[PBEsol] cadmium mercury selenide (CdHgSe2) (P3m1), (11-20) surface, 4.3 Å film: CBM depth below vacuum = 3.91 eV
[HSE06@PBE] indium gallium aluminum arsenide (InGa2Al2As5) (Cm), (0 1 0) surface, 4.1 Å film: CBM depth below vacuum = 3.36 eV
[PBEsol] BaS, (110) film, about 11 Å thick, with Ca for the outermost Ba: CBM depth below vacuum = 3.14 eV
[rev-vdW-DF2] AlGaPBr, two-dimensional crystal: CBM depth below vacuum = 5.11 eV
[PBE] karrooite (magnesium dititanate), (0 0 1) surface, 15.0 Å film: CBM depth below vacuum = 3.93 eV
[PBE] wurtzite indium nitride, (10-10) surface, 6.1 Å film: CBM depth below vacuum = 4.43 eV [experimental value: InN (P63mc): electron affinity 5.8 eV (approximate value)]
[LDA] W2Se3S (Cm), two-dimensional crystal, 2 layers (remark: doubtful): CBM depth below vacuum = 4.38 eV
[BLYP] K-Mg-Bi compound KMgBi (P4/nmm), (1 0 0) surface, 9.7 Å film: CBM depth below vacuum = 2.25 eV
[revPBE] anatase-type zirconia (I4_1/amd), (1 1 0) surface, 8.5 Å film: CBM depth below vacuum = 2.79 eV [experimental value: ZrO2 (phase not stated): electron affinity 2.5 eV]
[LDA] lithium palladium hydride (Li2PdH4) (I4/mmm), (1 0 1) surface, 3.7 Å film: CBM depth below vacuum = 3.43 eV
[rev-vdW-DF2] GeSc2SeTe3 (Imm2), (1 0 0) surface, 8.7 Å film: CBM depth below vacuum = 4.38 eV
[PBEsol] CuGaSSe (Cc), (0 1 0) surface, 11.5 Å film: CBM depth below vacuum = 4.11 eV
[PBE] rutile GeO2 (P42/mnm), (100) surface, 11.1 Å film: CBM depth below vacuum = 6.66 eV
[LDA] wurtzite SiGe (P63mc), (11-20) surface, 7.8 Å film, hydrogen-capped: CBM depth below vacuum = 3.34 eV
[HSE06@PBE] In3Se2S, two-dimensional crystal (remark: doubtful): CBM depth below vacuum = 4.31 eV
[PBEsol] tetragonal scheelite BiVO4 (I41/a), (001) surface, 5.8 Å film: CBM depth below vacuum = 4.67 eV
[PBE+D3(BJ)] W2MoS3Se3 (Cm), two-dimensional crystal, 2 layers (remark: doubtful): CBM depth below vacuum = 4.03 eV
[LDA] In2NP (P3m1), (11-20) surface, 5.8 Å film: CBM depth below vacuum = 4.96 eV
[PBEsol] alumina (Al2O3), (100)-oriented slab, about 12 Å thick, with Ga for the outermost Al: CBM depth below vacuum = 3.68 eV
[PBEsol] calcium aluminum silicide (CaAl2Si2), (11-20)-oriented slab, about 8 Å thick, with Mg for the outermost Ca: CBM depth below vacuum = 4.06 eV
[WC] CuInSSe (P3m1), (11-20) surface, 8.0 Å film: CBM depth below vacuum = 4.66 eV
[LDA] wurtzite aluminum arsenide (P6_3mc), (10-10) surface, 6.9 Å film: CBM depth below vacuum = 4.06 eV [experimental value: AlAs (F-43m): electron affinity 3.5 eV (approximate value)]
[HSE06@PBE] SnGeO4 (Cmmm), (010) surface, 6.6 Å film: CBM depth below vacuum = 6.39 eV
[PBE+rVV10L] magnesium metagermanate ilmenite, (0001) surface, 4.6 Å film: CBM depth below vacuum = 1.85 eV
[PBEsol] strontium calcium titanium oxide (SrCaTi2O6) (I-42m), (1 0 0) surface, 8.2 Å film: CBM depth below vacuum = 3.50 eV
[LDA] InGaSSe (R3m), sheet, 2 layers (remark: doubtful): CBM depth below vacuum = 4.60 eV
[PBEsol] gallium aluminum antimonide (Ga4AlSb5) (R3m), (11-20) surface, 4.3 Å film: CBM depth below vacuum = 3.87 eV
[LDA] cadmium zinc selenide (CdZnSe2) (Cm), (0 1 0) surface, 6.2 Å film: CBM depth below vacuum = 3.91 eV
[LDA] Ga3PAs2 (Imm2), (0 1 0) surface, 18.0 Å film: CBM depth below vacuum = 4.22 eV
[r2SCAN+D3(BJ)] In3P2As (P3m1), (11-20) surface, 6.4 Å film: CBM depth below vacuum = 4.46 eV
[r2SCAN] BN (P-6m2), sheet, 1 layer: CBM depth below vacuum = 0.80 eV [experimental value: BN (cubic, F-43m): electron affinity -0.3 eV]
[optB88-vdW] barium lanthanum gallium oxide (BaLaGaO4) (I4mm), (1 0 0) surface, 7.9 Å film: CBM depth below vacuum = 2.39 eV